Calculated properties

## a-InGaZnO4 (low density, 5.24 g/cc), Ga atom (bonded to 4 O; 3.76 Å from the defect) at an O vacancy holding one H (charge +1; as H on metal; the missing O was bonded to 1 In and 2 Zn; nearest metals Zn at 1.8 Å, In at 2.2 Å, Zn at 2.9 Å, Ga at 3.1 Å and Ga at 3.2 Å)
r²SCAN results
remark: not checked against measurements; a learned potential made the glass; without the cell's charged background, about 0.2 eV higher per unit of positive charge; with the core hole its sign may differ
initial-state ΔBE(Ga 1s) vs. the Ga mean in the defect-free film: 0.14 eV
initial-state chemical shift of the Ga 1s XPS binding energy from the same atom's defect-free value: -0.01 eV